DFT results

DFT (PBEsol) predicts that Ti₂CoNiSi₂ (space group Amm2, no. 38) (+1.5% biaxial strain parallel to (010)) has a lattice parameter a of 7.429 angstrom, a lattice parameter b of 10.27 angstrom, a lattice parameter c of 6.085 angstrom, a ρ_calc of 5.782 g/cc, an average nearest-neighbour interatomic distance of 2.396 angstrom and a min. Co–1NN distance of 2.301 angstrom.
MACE-MPA-0 (machine-learned potential) gives NbZrVN₃ (space group Fmm2, no. 42) an enthalpy of formation of -1.22 eV per atom.
DFT (PBEsol) gives Pb₃ZrTi₂O₉ (space group P4mm, no. 99) (ε_biax = +2% in the (001) plane, all other strains zero) an average nearest-neighbour interatomic distance of 2.056 angstrom, a min. Zr–1NN distance of 1.963 angstrom and a maximum first-shell Zr–neighbour separation r_max of 2.073 angstrom.
DFT (PBE) predicts that Co6InGe6 (space group P6/mmm) has a lattice parameter a of 5.115 angstrom and a lattice parameter c of 7.826 angstrom.